| formula | symmetry | method | formation energy per atom [eV atom⁻¹] |
|---|---|---|---|
| cubic InNb₇ | Im-3m | r²SCAN+rVV10 | -0.02 |